DFT results

r2SCAN+rVV10//rev-vdW-DF2 gives the formation of Ni(CO)$_{3}$* and CO* from Ni(CO)$_{4}$* on the Ni/Si-terminated (111) facet of NiSi already carrying 5.2 Si adatoms per nm² (slab area 1.16 × 10⁻¹⁴ cm² per cell) (remark: the same calculation in rev-vdW-DF2 missed its lab check on clean surfaces' barriers; the surface itself rearranges; an adsorbed state may be short-lived; the barrier may be far too high, as the top wasn't joined to the reactant; no saddle, as the path falls straight to the products) an energy of the proposed path's top above the adsorbed reactant of 0.38 eV.
optB88-vdW//rev-vdW-DF2 predicts that the reaction MoO(N(CH3)2)* → MoO* + N(CH3)2* on Mo(110) (remark: the same calculation in rev-vdW-DF2 missed its lab check; no saddle, as the path falls straight to the products) has an energy of the proposed path's top above the adsorbed reactant of 0.54 eV.
r2SCAN+rVV10//rev-vdW-DF2 predicts that the elementary step Al(Me-AMD)Cl* → AlCl* + Me-AMD* over the Al–Ni-terminated (110) surface of NiAl (Me-amd: N,N'-dimethylacetamidinate) (remark: the same calculation in rev-vdW-DF2 missed its lab check; no saddle was found on the path; the top lies below the separated reactants or products) has an energy of the proposed path's top above the adsorbed reactant of 0.45 eV.
rev-vdW-DF2 gives the dissociation step Mo(NH$_{3}$)Br$_{4}$(ad) → MoBr$_{4}$(ad) + NH$_{3}$(ad) on β-Mo$_{2}$N(001) with mixed Mo/N termination (remark: this method missed its lab check; no saddle was found on the path) an energy of the proposed path's top above the adsorbed reactant of 1.21 eV.
r2SCAN+rVV10//rev-vdW-DF2 predicts that loss of the CH$_{3}$C(O)CC(CH$_{3}$)O ligand from adsorbed Ir(CH$_{3}$C(O)CC(CH$_{3}$)O)(C$_{2}$H$_{4}$)$_{2}$, giving Ir(C$_{2}$H$_{4}$)$_{2}$* + CH$_{3}$C(O)CC(CH$_{3}$)O*, on Ir(111) (remark: the same calculation in rev-vdW-DF2 missed its lab check; no saddle, as the path falls straight to the products; the top lies below the separated reactants or products) has an energy of the proposed path's top above the adsorbed reactant of -0.05 eV.
rev-vdW-DF2 gives the reaction Pt(CH3)2* → Pt(CH3)* + CH3* on Pt(111) (remark: this method missed its lab check; no saddle, as the path falls straight to the products) an energy of the proposed path's top above the adsorbed reactant of 0.41 eV.
optB88-vdW//rev-vdW-DF2 predicts that the reaction SiIOCH(CH3)2* → SiOCH(CH3)2* + I* on Si-terminated C54-TiSi2(111) (remark: the same calculation in rev-vdW-DF2 missed its lab check; no saddle, as the path falls straight to the products) has an energy of the proposed path's top above the adsorbed reactant of 0.41 eV.
rev-vdW-DF2 predicts that the reaction AlH(N(CH3)2)* → Al(N(CH3)2)* + H* on Al-terminated γ-TiAl(110) (remark: this method missed its lab check; no saddle, as the path falls straight to the products) has an energy of the proposed path's top above the adsorbed reactant of 0.25 eV.
optB88-vdW//rev-vdW-DF2 gives scission of surface-bound RhCl(PF₃)₂ into surface-bound RhCl(PF₃) and PF₃ on Rh(111) predosed with Cl to 2.5 atoms/nm² (1.57 nm² surface supercell) (remark: the same calculation in rev-vdW-DF2 missed its lab check on clean surfaces' barriers; it may split as it lands; no saddle, as the path falls straight to the products) an energy of the proposed path's top above the adsorbed reactant of 0.01 eV.
optB88-vdW//rev-vdW-DF2 predicts that Ru(c-C(CHCH$_{3}$)CHCHCHCHCH)(CH$_{2}$CHCHCH$_{2}$)* → Ru(CH$_{2}$CHCHCH$_{2}$)* + c-C(CHCH$_{3}$)CHCHCHCHCH* on Ru(10$\bar{1}$1) (remark: the same calculation in rev-vdW-DF2 missed its lab check; a bond is so stretched that an adsorbate may be little more than its pieces; no saddle, and the path may rise further) has an energy of the proposed path's top above the adsorbed reactant of 0.16 eV.
RPBE//rev-vdW-DF2 predicts that the reaction AlH(CH3)F* → Al(CH3)F* + H* on Al/Ir-terminated IrAl(110) (remark: a bond is so stretched that an adsorbate may be little more than its pieces; no saddle was found on the path) has an energy of the proposed path's top above the adsorbed reactant of 0.22 eV.
optB88-vdW//rev-vdW-DF2 gives the reaction SiOH* → OH* + Si* on Ru/Si-terminated CsCl-type RuSi(110) (remark: the same calculation in rev-vdW-DF2 missed its lab check; no saddle was found on the path) an energy of the proposed path's top above the adsorbed reactant of 1.21 eV.